Calculated properties

α-Ga₂O₃ (R-3c) with 1.56 at.% of the Ga sublattice occupied by Nb (6.5×10^20 cm^-3), periodic neutral impurities, r2SCAN lattice of the undoped host, spin-orbit coupling neglected by LAK on r2SCAN geometries (remark: not checked against measurements; dopant states pin the Fermi level, so the carrier count is an estimate) → band-center energy of the second-lowest Nb d level in the majority-spin conduction band, referenced to the VBM 4.98 eV, bottom of the second-lowest Nb d level in the conduction band in the majority-spin channel, referenced to the valence band maximum 4.96 eV, maximum energy of the second-lowest majority-spin Nb d level within the conduction band above the VBM 4.98 eV, filling fraction of the second-lowest Nb d level in the conduction band for the majority spin 0.0 %, Nb site projection of the second-lowest spin-majority Nb d-derived conduction-band state 79 %